Computed values

compound	system	functional	remark	enthalpy minus the summed enthalpies of the isolated reactants, all at 298 K [kJ mol⁻¹]
reactant complex of the gas-phase protolysis Nb(N(CH3)2)5 + CH3CH(CH3)OH → Nb(CH3CH(CH3)O)(N(CH3)2)4 + HN(CH3)2	calculated as a singlet	PBE0-D3(BJ)//ωB97X-D3(BJ)	not checked against measurements	-20.1
association complex formed by Ni(C2H5)Cl and Zn(C2H5)2 in the gas phase before they exchange ligands to yield Ni(C2H5)2 and Zn(C2H5)Cl	calculated as a singlet	r2SCAN-D4//ωB97X-D3(BJ)	not checked against measurements	-75.4
association complex formed by ZrHF3 and AlH3 in the gas phase before they exchange ligands to yield ZrH2F2 and AlH2F	calculated as a singlet	r2SCAN-D4//ωB97X-D3(BJ)	not checked against measurements	-151.4
reactant complex for abstraction by Cl from Sc(N(CH3)2)3 in the gas phase, yielding Sc(CH3NCH2)(N(CH3)2)2 and HCl	spin doublet	PBE0-D3(BJ)//ωB97X-D3(BJ)	not checked against measurements	-323.4
product complex of the gas-phase ligand exchange Rh(acac)(cod) + SiCl4 → Rh(cod)Cl + SiCl3OC(CH3)(CHC(CH3)(O))	singlet; acac: acetylacetonate, cod: 1,5-cyclooctadiene	ωB97M-V//ωB97X-D3(BJ)	not checked against measurements	-44.2
post-reaction complex for the gas-phase ligand metathesis Zr(CH3)F3 + Al(CH3)3 → Zr(CH3)2F2 + Al(CH3)2F	calculated as a singlet	ωB97M-V//ωB97X-D3(BJ)	not checked against measurements	-121.3
association complex formed by InCl3 and SiH(CH3)3 in the gas phase before they exchange ligands to yield InHCl2 and SiCl(CH3)3	calculated as a singlet	PW6B95-D3(BJ)//ωB97X-D3(BJ)	not checked against measurements	-51.4
precomplex for the vapor-phase conversion of WCl5 and Si(NH2)(OSiH3)3 into W(NHSi(OSiH3)3)Cl4 and HCl	doublet; second reactant: a molecular model of an amino group on oxide; surface modeled: silicon oxynitride	PW6B95-D3(BJ)//ωB97X-D3(BJ)	not checked against measurements; strong spin-orbit coupling is left out	-121.9
product complex of the gas-phase protolysis MoHCp(CO)3 + N2H4 → MoH(NH2NH)(CO)3 + CpH	calculated as a singlet	PW6B95-D3(BJ)//ωB97X-D3(BJ)	not checked against measurements	106.8
an intermediate of the gas-phase ligand exchange Ta((CH3)3CN)(N(CH3)2)3 + BH3 → TaH((CH3)3CN)(N(CH3)2)2 + BH2N(CH3)2	singlet, with both the old and the new bonds	PW6B95-D3(BJ)//ωB97X-D3(BJ)	not checked against measurements	-194.9
association complex formed by TiHCl3 and AlH3 in the gas phase before they exchange ligands to yield TiH2Cl2 and AlH2Cl	calculated as a singlet	PBE0-D3(BJ)//ωB97X-D3(BJ)	not checked against measurements	-133.3
post-reaction adduct of the gas-phase exchange reaction HfI4 + Al(N(CH3)2)3 → Hf(N(CH3)2)I3 + Al(N(CH3)2)2I	calculated as a singlet	PW6B95-D3(BJ)//ωB97X-D3(BJ)	not checked against measurements	-190.6
intermediate of the gas-phase ligand exchange Sc(N(CH3)2)3 + BH3 → ScH(N(CH3)2)2 + BH2N(CH3)2	S = 0, new bonds formed and old bonds not yet broken	PBE0-D3(BJ)//ωB97X-D3(BJ)	not checked against measurements	-252.4
reactant complex of the gas-phase addition Nb((CH3)3CN)(N(CH3)2)3 + N2H4 → Nb((CH3)3CNH)(N(CH3)2)3(NH2NH)	calculated as a singlet	r2SCAN-D4//ωB97X-D3(BJ)	not checked against measurements	-38.3
intermediate of the gas-phase ligand exchange Ir(acac)(cod) + BCl3 → Ir(cod)Cl + BCl2OC(CH3)(CHC(CH3)(O))	singlet, with both the old and the new bonds; acac: acetylacetonate, cod: 1,5-cyclooctadiene	ωB97M-V//ωB97X-D3(BJ)	not checked against measurements	-52.4
intermediate of the gas-phase ligand exchange Rh(CH2CHCH2)3 + Al(N(CH3)2)3 → Rh(CH2CHCH2)2(N(CH3)2) + Al(CH2CHCH2)(N(CH3)2)2	S = 0, new bonds formed and old bonds not yet broken	ωB97M-V//ωB97X-D3(BJ)	not checked against measurements	-40.4
pre-reaction complex of the gas-phase oxidative addition W(CO)5 + HF → WHF(CO)5	calculated as a singlet	PBE0-D3(BJ)//ωB97X-D3(BJ)	not checked against measurements	-41.8
the reactant complex of the gas-phase ligand exchange PtHF5 + BH3 → PtH2F4 + BH2F	triplet	PBE0-D3(BJ)//ωB97X-D3(BJ)	not checked against measurements; a species has a lower, rearranged form; strong spin-orbit coupling is left out	-309.8
intermediate of the gas-phase ligand exchange AlH(C2H5)2 + AlH3 → AlH2(C2H5) + AlH2(C2H5)	S = 0, new bonds formed and old bonds not yet broken	ωB97M-V//ωB97X-D3(BJ)	not checked against measurements	-116.4
association complex formed by Ta(C2H5)(CH3)3Cl and Zn(C2H5)2 in the gas phase before they exchange ligands to yield Ta(C2H5)2(CH3)3 and Zn(C2H5)Cl	calculated as a singlet	r2SCAN-D4//ωB97X-D3(BJ)	not checked against measurements	-19.6